Simulation summary

crystal	space group	system	theory	remark	highest optical phonon frequency at Γ [cm^-1]
Cu2CdSnS2Se2	C2	under biaxial strain of +1.5% in the (001) plane	DFT (r2SCAN)	without LO-TO splitting	314
CdGeO3	R-3	on the lattice of ZnGeO3	r2SCAN+D3(BJ)-ATM	without LO-TO splitting	826
TiSe2Cl2	P-1	-	rVV10	without LO-TO splitting	330
Au3Cu	I4/mmm	under biaxial strain of -2.4% in the (100) plane	PET-OMAD-S (machine-learned potential)	without LO-TO splitting	172
Mg3CdTe4	P-4m2	-	PBE0-1/3	without LO-TO splitting	287
MgBeZn2Se4	R3m	fixed MgBeZn2S4 cell	hybrid DFT (HSE06)	without LO-TO splitting	608
CsOsF6	R-3m	-	DFT (r2SCAN)	without LO-TO splitting	676
HfNbZn2	Fm-3m	-	DFT (PBEsol)	without LO-TO splitting	195